crystal & space group & method & mean sound velocity (Debye average) [km/s] & fastest elastic wave speed in any crystal direction [km/s] & min. single-crystal sound speed (all directions) [km/s] & acoustic impedance Z (polycrystal) [MRayl] & Cahill minimum thermal conductivity κ$_{min}$ at 300 K [W/m-K] \\
\hline
Fe$_2$TiSi & Fm$\bar{3}$m & r²SCAN & 5.50 & 8.41 & 4.90 & 57.7 & 1.48 \\
Ce2H(NH2)N2 & Pm & r2SCAN+rVV10 & 3.07 & 5.89 & 2.23 & 29.0 & 1.01 \\
B4AsP3 & P3m1 & r²SCAN & 7.37 & 10.94 & 6.29 & 37.0 & 1.59 \\